DFT results

We ran r²SCAN+rVV10 on rescaled r²SCAN geometries on interstitial F in TaC (Fm-3m) (most stable site, F takes a site of C and pushes that atom out, F next to 6 Ta and 4 C, host C displaced off the lattice sites, F taken from HF with release of H2) (remark: not checked against measurements) and found that its E_sol (no ZPE) is 5.38 eV and its energy of solution corrected for zero-point vibrations using r2SCAN frequencies is 5.32 eV.
We ran HSE06 on r²SCAN geometries on an O atom (bonded to 2 Ga and 1 Zn; 3.50 Å from the defect) at an O vacancy holding two H (charge +2; as one H on metal and a hydroxyl; the missing O was bonded to 1 In and 3 Zn; nearest metals Zn at 2.0 Å, Zn at 2.0 Å, In at 2.1 Å, Zn at 2.4 Å and Zn at 3.6 Å) in amorphous mixed oxide of indium, gallium and zinc in the atomic proportions 1:1:2 (remark: such values missed their lab check; a learned potential made the glass) and found that its nuclear quadrupole coupling constant C_Q of ¹⁷O is -4.06 MHz.
When the reaction Al* + TiF4(g) → [1 Ti in Al's place, with 1 F adsorbed]* + AlF3(g) at a top Al atom (originally bonded to 3 O) on pristine α-Al2O3(0001) (lateral cell area of 1.37 nm²) is calculated with HSE06-D3(BJ)//r²SCAN+rVV10 (remark: not checked against measurements), the ΔE_conv is -0.69 eV.
We ran DFT (r2SCAN) on a Ga atom (bonded to 5 O at 1.80 to 2.06 Å) in amorphous mixed oxide of indium, gallium and zinc in the atomic proportions 3:2:1 (non-defective cell, melt-quench realization 2) (remark: such values missed their lab check; a learned potential made the glass) and found that its ⁷¹Ga quadrupolar coupling constant C_Q is -25.5 MHz and its quadrupolar asymmetry is 0.68.
When an O atom (bonded to 4 In; 2.64 Å from the defect) at interstitial H (charge -1; as a hydroxyl; nearest metals In at 2.5 Å, In at 2.6 Å, In at 2.8 Å, In at 2.8 Å and Zn at 3.4 Å) in amorphous mixed oxide of indium, gallium and zinc in the atomic proportions 10:1:1 is calculated with HSE06 on r²SCAN geometries (remark: such values missed their lab check; a learned potential made the glass; it may ionize in a larger cell; metals trap two of the electrons, and in HSE06 such forms are almost never as stable as charge +1), the nuclear quadrupole coupling constant C_Q of ¹⁷O is 1.46 MHz.
We ran RPBE//rev-vdW-DF2 on Ir(cyclo-C(CHCH3)CHCHCHCH)* → Ir* + cyclo-C(CHCH3)CHCHCHCH* on Ir(111) (remark: this method puts whole depositions too far uphill) and found that its ΔE_r (each adsorbed species calculated separately) is 0.49 eV.
When the Si + S system (two neutral atoms in free space) (best candidate found for the electronic ground state) is calculated with scalar-relativistic r²SCAN, the ε_HOMO(R = 1.5 Å) is -6.41 eV and the ε_HOMO(R = 1.6 Å) is -6.66 eV.
When the gas-phase reaction Nb(OiPr)5 → Nb(OH)(OiPr)4 + propene is calculated with PBE0-D3(BJ), the magnitude of the imaginary vibrational frequency at the first-order saddle point is 998 1/cm, the d(C-H) of the breaking bond in the transition state is 1.208 angstrom, the d(O-C) of the breaking bond in the transition state is 2.338 angstrom and the forming O-H bond length in the transition state is 1.567 angstrom.
When the third transition state in the aqueous cleavage of the Si-N bond of Si(NH2)3-NHSiH3 (a cluster model of silicon nitride) by HF with H3O⁺ (3 further explicit waters, etchant at 1 mol/L, its parts already together, associative path; at this point: 2 H transfers) is calculated with B3LYP-D4/C-PCM, the interatomic distance r(Si-N) for the bond to the departing group is 1.772 angstrom and the absolute value of the imaginary frequency is 1027 1/cm.
We ran DFT-PBEsol on Ti_6/TiN(100) (clean surface) (lowest-energy geometry found, no chemical reaction with the support) (remark: the same calculation in r2SCAN+rVV10 missed its lab check; a larger cell may hold a lower, longer shape; its magnetic state differs between methods) and found that its binding energy per atom relative to isolated adatoms (positive = bound) is 1.57 eV, its detachment energy of one atom to an isolated adatom is 2.31 eV, its energy per atom relative to the bulk metal is 0.81 eV, its per-atom atomisation energy of the adsorbed cluster into gas-phase atoms, leaving the clean slab is 5.02 eV, its energy required to break up into separate 4- and 2-atom clusters on the surface is 2.01 eV and its energy required to break up into separate 3- and 3-atom clusters on the surface is 3.20 eV.
We ran ωB97X-D3(BJ) on gaseous RuI2(CO)3 (name: tricarbonyldiiodoruthenium) and found that its centre-to-ligand Ru–I distance is 2.609 angstrom, its min. Ru-C distance (centre to ligand) is 1.813 angstrom, its max. central atom-ligand distance d(Ru-C) is 1.970 angstrom, its narrowest C–Ru–C angle is 91 deg, its max. bond angle C-Ru-C is 179 deg and its minimum C-Ru-I angle is 90 deg.
We ran RPBE ΔSCF on r²SCAN+rVV10 geometries on a C atom (in C10H10Hf; bonded to H and 2 C, and to 2 W of the surface; one of 2 alike) of reacted HfCp2Me2 (split into C10H10Hf (on W) and 2 × CH3 (on W)) on clean W(110) surface (θ = 0.88 nm⁻²) (remark: not checked against measurements; other products may be lower) and found that its core-level C 1s binding-energy shift (relative to C bonded to H, 2 C and Hf in gaseous HfCp2Me2, after adding the adsorbate-free surface's work function) is -0.74 eV.